- Sc3Ru2Au in P4/mmm, neutral Sc vacancy (13-fold site), 24-atom cell: DFT-r2SCAN DOS within ~0.4 eV of EF 0.475 states/eV per atom
- (001)-oriented RuY3Ba surface in No. 51, 6.6 Å thick: DFT-r2SCAN DOS within ~0.2 eV of EF 1.313 states/eV per atom
- Nb2WSi2 in P4/mbm, (100) surface, 9.8 Å film: DFT-r2SCAN workfunction 4.41 eV
- CuNiC4N4, v_C[0] center in a sheet, simulation box of 20 atoms: DFT-HSE06 CBM depth below vacuum 5.63 eV